Relaxed structures from a DFT study of interstitial H near the interface of Al2O3 on cation-terminated In0.5Ga0.5As(001)

They can include metastable forms and reference structures, such as a clean host or a free molecule. Learned potentials proposed many of the starting structures, and made any amorphous part.

A periodic cell (Al116As96Ga56H5In56O196, charge -1), relaxed in HSE06:
525
Lattice="11.849 11.7451 0 -11.849 11.7451 0 0.4268 0.5867 31.418" pbc="T T T"
In -5.34 5.647 0.017
In -5.333 17.376 0.032
Ga -2.771 3.128 0.068
O -3.99 10.574 0.131
O 7.859 10.58 0.124
In -11.346 11.839 0.085
In 0.498 11.859 0.068
Ga -2.757 14.881 0.089
Ga 2.676 3.301 0.238
Ga 2.671 15.068 0.236
In -0.433 6.614 0.271
In -0.417 18.346 0.27
In -5.708 11.799 0.466
In 6.138 11.798 0.459
Ga -8.918 9.16 0.846
Ga 2.92 9.169 0.841
Ga -2.881 9.268 0.841
Ga 8.962 9.263 0.829
As 4.401 4.736 1.52
As 4.401 16.494 1.52
As -1.588 4.706 1.644
As -4.191 13.545 1.659
As 7.653 13.546 1.653
As -1.582 16.457 1.659
As -4.308 7.454 1.753
As 1.553 7.467 1.817
As -10.146 13.405 1.832
As 1.701 13.416 1.824
As -4.31 19.197 1.755
As 1.558 19.209 1.824
As -1.293 10.773 1.869
As 10.55 10.762 1.869
As -7.41 10.621 2.014
As 4.435 10.623 2.011
In 0.059 3.217 3.102
In -5.905 15.008 3.077
In 0.061 14.961 3.115
In 5.942 15.013 3.071
Ga -2.943 6.068 3.248
Ga 3.117 6.081 3.187
Ga -2.812 12.103 3.227
Ga 9.035 12.103 3.221
Ga 3.118 17.829 3.199
In -5.831 8.958 3.283
In 6.013 8.959 3.28
In 0.093 9.116 3.302
Ga -2.943 17.817 3.256
In 0.094 20.857 3.305
Ga -8.824 12.086 3.408
Ga 3.021 12.092 3.401
As 1.704 4.622 4.619
As -4.197 10.531 4.625
As 7.651 10.529 4.62
As 1.702 16.371 4.631
As -1.517 1.837 4.701
As -4.31 4.621 4.689
As -7.491 7.594 4.734
As -1.531 7.578 4.669
As 4.355 7.589 4.728
As -7.364 13.545 4.717
As 4.481 13.549 4.713
As -1.519 13.582 4.711
As -4.311 16.364 4.694
As -1.528 19.32 4.678
As -10.152 10.535 4.79
As 1.695 10.537 4.788
In 0.12 6.124 6.095
Ga -2.871 9.073 6.142
Ga 8.977 9.072 6.142
In -5.791 11.989 6.128
In 6.054 11.989 6.119
In 0.116 17.867 6.115
In 0.059 0.31 6.153
Ga -2.902 3.223 6.184
Ga 3.057 3.215 6.164
In -5.849 6.132 6.165
In 5.995 6.13 6.165
Ga -8.802 9.077 6.238
Ga 3.044 9.071 6.231
In 0.057 12.051 6.158
Ga -2.906 14.967 6.196
Ga 3.056 14.962 6.167
As 1.688 1.745 7.623
As -1.492 4.693 7.599
As 4.41 4.671 7.643
As -4.248 7.621 7.615
As 1.666 7.578 7.637
As 7.598 7.617 7.614
As -7.401 10.56 7.634
As -1.521 10.55 7.615
As 4.444 10.555 7.623
As 10.332 10.55 7.607
As -4.242 13.461 7.647
As 1.684 13.491 7.625
As 7.61 13.463 7.628
As -1.501 16.433 7.617
As 4.409 16.422 7.639
As 1.667 19.335 7.644
In 0.086 3.217 9.087
Ga 3.044 6.124 9.107
Ga -2.853 6.156 9.068
In -5.836 9.077 9.113
In 0.062 9.066 9.079
In 6.007 9.075 9.104
Ga -8.792 12.018 9.094
Ga -2.87 12.003 9.119
Ga 3.057 12.013 9.083
Ga 8.981 12.005 9.098
In -5.836 14.946 9.107
In 6.017 14.946 9.088
In 0.079 14.951 9.101
Ga -2.864 17.904 9.083
Ga 3.048 17.879 9.106
In 0.062 20.823 9.087
As -4.213 4.687 10.525
As -10.183 10.547 10.537
As 1.661 10.539 10.524
As 4.423 13.48 10.546
As 1.672 4.677 10.576
As -1.497 7.588 10.575
As 4.421 7.576 10.56
As -4.234 10.529 10.584
As 7.607 10.541 10.556
As -7.431 13.483 10.573
As -1.502 13.477 10.581
As 10.355 13.482 10.552
As -4.226 16.434 10.551
As 1.661 16.441 10.561
As -1.504 19.344 10.573
As 4.428 19.327 10.566
Ga -2.855 3.228 12.005
Ga 3.04 3.205 12.033
In -5.783 6.136 12.04
Ga -2.879 9.035 12.043
Ga 3.007 9.042 11.966
Ga 8.957 9.06 12.02
In -5.801 12.043 12.041
In 0.092 11.99 12.047
In 6.052 12.05 12.023
In 11.947 12.021 12.04
Ga -2.846 14.994 12.04
Ga 3.045 14.962 11.98
Ga 2.999 20.775 11.982
In 0.098 6.136 12.081
In 6.042 6.143 12.059
In 0.093 17.895 12.086
As 4.391 10.517 13.347
As -7.452 10.499 13.365
As 10.309 10.541 13.447
As 1.664 13.539 13.447
As 4.444 16.393 13.438
As 1.67 1.772 13.515
As -1.468 4.623 13.54
As 4.436 4.647 13.495
As 1.677 7.633 13.544
As -1.52 10.495 13.493
As -4.216 13.553 13.495
As 7.628 13.562 13.484
As -4.217 19.348 13.542
As -4.186 7.561 13.566
As -1.483 16.419 13.566
As 1.665 19.386 13.554
Ga -8.776 11.958 14.826
Ga 3.08 12.024 14.761
Ga 3.066 6.108 14.943
In -5.86 9.111 14.875
In 5.978 9.146 14.873
Ga -2.849 12.038 14.908
Ga 8.988 12.046 14.897
Ga 3.06 17.806 14.914
In -0.021 9.001 15.044
In -5.852 14.946 15.03
In 5.964 14.944 14.994
In -0.084 20.774 15.003
In 0.088 3.184 15.106
Ga -2.813 6.041 15.06
In 0.167 15 15.066
Ga -2.799 17.924 15.071
As 1.596 10.716 16.22
As -4.391 10.735 16.285
As 7.39 10.816 16.288
As -7.305 13.192 16.348
As 4.497 13.243 16.341
As 4.499 19.28 16.343
As 1.605 22.345 16.274
As 4.508 7.566 16.373
As 1.782 4.669 16.488
As 10.402 13.296 16.518
As -1.457 13.388 16.472
As -4.155 16.309 16.517
As 7.65 16.278 16.518
As 1.767 16.5 16.514
As -1.425 7.421 16.649
As -1.48 19.325 16.661
Ga 2.905 9.06 17.401
Ga 8.694 9.159 17.447
Ga -3.054 9.093 17.454
Ga 2.988 20.787 17.52
Ga -8.755 14.611 17.647
Ga 3.047 14.704 17.604
In -5.418 6.465 17.767
In -5.421 18.178 17.789
In 0.416 12.283 18.007
Ga -3.058 14.487 18.007
Ga 8.886 14.556 17.991
In -11.382 12.155 18.053
In -0.622 16.792 18.07
O 1.554 7.992 18.162
O 1.682 19.455 18.23
In 0.53 6.176 18.288
In -5.747 12.061 18.297
In 6.074 12.165 18.269
O -4.416 8.154 18.386
O 7.344 8.174 18.375
H 2.249 18.674 18.452
O 1.64 2.078 18.601
O 1.625 13.89 18.611
O 7.847 13.244 18.918
O 4.32 15.1 18.946
H -2.203 3.705 19.016
O -8.574 9.949 19.008
O -4.026 13.138 18.952
O -7.504 15.076 18.961
O 2.841 10.02 19.087
O -2.983 10.132 19.069
O 8.697 10.168 19.126
H -2.423 15.309 19.167
O 3.383 6.02 19.53
O 3.435 17.836 19.506
Al 1.407 8.978 19.594
O -7.427 12.454 19.644
O 4.353 12.462 19.601
Al 7.193 9.296 19.744
O 5.72 10.263 19.677
Al 0.9 19.984 19.722
O 0.748 4.601 19.754
Al 4.591 4.836 19.799
Al -4.488 9.29 19.761
O -5.894 10.344 19.765
O 0.789 16.359 19.849
Al 4.609 16.602 19.773
O -5.771 17.58 19.79
O 6.107 17.578 19.765
O -0.546 20.938 19.799
O -0.274 9.342 19.869
O -0.167 11.772 19.931
O -0.183 23.395 19.959
Al 1.193 2.939 20.073
Al -1.597 10.624 20.118
Al 10.143 10.62 20.107
Al 4.053 10.806 20.144
Al 1.202 14.696 20.125
Al -7.644 10.776 20.172
O -0.014 6.949 20.462
Al -7.422 13.997 20.592
Al 4.408 14.008 20.569
Al 8.045 13.222 20.735
O 0.006 18.786 20.706
O -0.336 2.454 20.816
Al -3.808 13.212 20.764
O -0.354 14.236 20.846
O -5.525 13.98 20.932
O 6.307 13.963 20.89
O 2.259 20.066 20.876
Al 3.124 6.809 21.013
O 2.312 8.325 20.964
Al 3.184 18.607 21.012
O 2.631 2.926 21.1
O -2.241 12.216 21.118
O 9.605 12.246 21.089
O 2.657 14.66 21.129
Al 0.5 5.498 21.23
O -4.567 8.182 21.182
O 7.185 8.221 21.201
Al -5.581 6.708 21.331
Al -0.785 8.33 21.336
Al 0.54 17.258 21.29
Al 6.213 6.705 21.356
O -2.218 9.51 21.383
O -7.071 15.779 21.389
O 4.795 15.797 21.364
O 9.536 9.634 21.494
O -3.235 14.839 21.535
O 8.611 14.838 21.486
Al -0.944 20.151 21.468
Al 11.468 12.533 21.589
Al -0.393 12.571 21.608
O -8.571 10.617 21.8
O 3.207 10.642 21.799
Al -1.506 3.255 21.929
O 7.381 11.937 21.912
Al -5.075 15.441 21.934
Al 6.762 15.434 21.892
O 2.15 5.654 21.999
O 4.577 6.925 22.001
O -4.455 11.966 21.975
Al -1.508 15.037 21.964
O 2.222 17.434 22.004
O 4.636 18.711 21.978
O -0.847 4.888 22.209
O 4.354 12.945 22.17
O -7.5 12.966 22.201
O -0.868 16.682 22.235
O 6.995 17.18 22.336
Al 3.109 4.077 22.439
O -10.566 12.646 22.383
O 1.271 12.682 22.39
Al 3.129 15.838 22.438
O -4.884 17.198 22.369
Al 2.171 21.025 22.384
O -1.895 7.38 22.476
Al -3.295 8.539 22.49
Al 8.421 8.593 22.537
O 0.378 9.041 22.538
Al 2.192 9.261 22.476
O -2.021 19.17 22.513
O 0.342 20.865 22.504
Al 6.029 12.844 22.602
Al -5.823 12.865 22.636
Al -2.827 11.507 22.818
Al 9.017 11.472 22.78
Al -8.93 12.099 22.815
Al 2.906 12.141 22.806
O -0.941 11.44 23.016
O 10.892 11.46 23.023
O -0.796 2.352 23.274
O -0.805 14.104 23.291
O 6.573 14.447 23.342
O -5.276 14.462 23.389
Al -1.507 6.004 23.469
Al -1.562 17.791 23.491
O 1.651 3.735 23.617
O 2.915 8.104 23.638
O 1.629 15.52 23.591
O 2.887 19.849 23.561
O 4.187 4.759 23.706
O -3.244 9.955 23.652
O 8.529 9.988 23.71
O 4.203 16.515 23.693
Al 1.062 2.052 23.774
Al 3.833 6.562 23.809
O -4.206 7.684 23.829
Al -0.007 10.223 23.814
Al 1.058 13.829 23.784
Al 3.826 18.317 23.777
Al 0.01 22.019 23.826
O 7.577 7.711 23.876
O 8.889 12.901 23.934
Al -4.488 5.975 24.014
O -2.954 12.905 23.983
O 1.834 22.088 24.038
O 1.82 10.33 24.074
Al -4.564 17.747 24.063
O -2.838 5.168 24.236
O 2.828 13.061 24.348
O -2.883 16.947 24.262
O -0.059 6.343 24.443
O -5.636 12.225 24.403
O 6.215 12.218 24.375
O -9.022 13.016 24.362
O -0.082 18.131 24.425
Al -4.461 13.524 24.613
Al 7.39 13.521 24.572
Al 1.223 5.093 24.73
Al 1.203 16.876 24.712
O 5.277 18.565 24.74
O 5.29 6.813 24.76
Al 10.342 13.433 24.9
Al -1.5 13.453 24.93
Al 2.431 20.716 25.035
Al -3.637 8.945 25.086
Al 2.423 8.978 25.096
Al 8.181 8.958 25.128
O 0.271 1.443 25.228
O -0.791 9.562 25.24
O 0.279 13.222 25.244
Al 5.079 16.464 25.238
O 6.843 16.562 25.235
O 2.649 17.708 25.228
O -0.798 21.328 25.228
O 2.658 5.936 25.26
Al -6.794 16.412 25.254
O -5.033 16.544 25.266
O -5.457 9.56 25.39
O 6.364 9.568 25.433
O -2.344 7.575 25.555
O -2.355 19.337 25.56
Al -3.278 4.148 25.719
Al -0.42 7.765 25.698
Al -3.293 15.905 25.73
Al -0.427 19.541 25.695
O -1.581 3.363 25.808
O -1.587 15.128 25.808
Al -6.425 8.174 25.876
Al 5.414 8.17 25.911
Al -5.728 11.24 25.873
Al 6.109 11.259 25.863
Al -8.126 13.213 25.882
Al 3.725 13.254 25.872
O 7.867 14.272 26.033
O -7.21 14.787 25.977
O 4.646 14.825 25.961
O -3.979 14.278 26.071
O 1.269 8.309 26.212
O 3.745 8.77 26.221
O 1.275 20.077 26.174
O 3.75 20.519 26.167
O 1.063 4.306 26.319
O -2.056 12.265 26.31
O 9.772 12.261 26.288
O 1.056 16.08 26.297
O 4.613 11.863 26.541
O -7.231 11.826 26.557
O -3.222 9.717 26.678
O 8.619 9.718 26.709
Al -1.526 10.517 26.692
Al 10.309 10.525 26.693
Al 0.771 1.058 26.833
Al 0.775 12.81 26.843
O 4.548 5.367 26.92
O 4.545 17.145 26.899
Al 2.641 5.111 27.026
Al 2.641 16.879 26.996
O -0.686 18.339 27.046
Al -0.399 3.669 27.103
O -0.688 6.571 27.053
Al -2.451 6.665 27.054
O -5.258 7.5 27.078
O 6.595 7.481 27.092
O 0.288 11.19 27.059
O -9.425 13.235 27.124
O 2.426 13.263 27.116
Al -0.392 15.427 27.095
Al -2.45 18.419 27.059
O 0.268 22.936 27.061
O -4.861 12.067 27.226
O 6.977 12.073 27.225
O -3.119 5.067 27.253
O -3.114 16.817 27.266
Al -3.356 13.051 27.391
Al 8.484 13.06 27.377
Al 2.624 8.102 27.594
Al 2.63 19.869 27.554
Al -6.979 15.42 27.742
Al 4.863 15.45 27.724
O -0.265 2.069 27.879
O -0.259 13.833 27.879
O 1.943 6.461 27.988
Al -4.191 8.863 28.016
Al 7.66 8.851 28.046
O 1.948 18.23 27.956
Al 5.618 6.34 28.131
Al 5.609 18.113 28.118
O 3.12 3.816 28.216
O -0.997 9.475 28.21
O 3.114 15.589 28.195
O -0.994 21.204 28.2
Al 0.282 6.212 28.447
O 4.19 7.573 28.402
O -5.759 9.734 28.438
Al -6.407 12.13 28.359
Al 5.44 12.169 28.353
Al 0.294 17.974 28.434
O 4.19 19.35 28.377
O -2.965 7.486 28.459
O 6.102 9.704 28.472
O -6.917 13.854 28.481
O 4.928 13.887 28.474
O -3.06 14.444 28.537
O 8.719 14.447 28.521
O -5.572 16.373 28.481
O 6.259 16.405 28.472
O -2.96 19.224 28.476
Al 0.4 10.426 28.61
Al 0.401 22.155 28.599
O -0.075 4.501 28.694
O 1.994 9.543 28.678
Al 3.101 13.734 28.749
Al -3.831 15.989 28.728
Al 7.992 16.001 28.716
O -0.065 16.264 28.682
O 1.997 21.287 28.661
O 9.266 12.098 28.849
Al -8.747 13.706 28.758
O -2.589 12.094 28.861
O -8.112 11.913 29.147
O 3.742 11.931 29.135
Al -1.229 13.149 29.239
Al 10.652 13.104 29.247
Al -1.837 8.493 29.447
Al -6.632 8.59 29.412
Al 5.216 8.565 29.431
O -3.381 9.53 29.494
O 8.488 9.534 29.507
Al -1.826 20.234 29.454
O -5.667 7.132 29.748
O -0.387 7.2 29.675
Al 3.061 10.496 29.745
O -0.052 11.778 29.72
O -0.368 18.951 29.674
O -0.043 23.489 29.729
O 6.186 7.107 29.763
Al -8.799 10.482 29.751
Al -3.766 11.178 29.785
Al 8.082 11.183 29.775
O -5.319 12.046 29.844
O 6.53 12.058 29.834
O 1.733 2.123 29.917
O 1.742 13.895 29.913
Al 0.653 3.529 30.023
Al 0.656 15.296 30.017
O -3.542 4.769 30.439
O -3.531 16.505 30.45
O -0.952 2.669 30.552
O -7.649 9.389 30.573
O 4.196 9.39 30.574
O -0.942 14.438 30.56
H -7.702 14.982 30.69
H 4.143 15.015 30.68
O 1.503 4.631 31.077
O 1.5 16.404 31.072
O -1.401 8.799 31.176
O -9.686 10.77 31.239
O 2.168 10.794 31.229
O -1.394 20.532 31.184
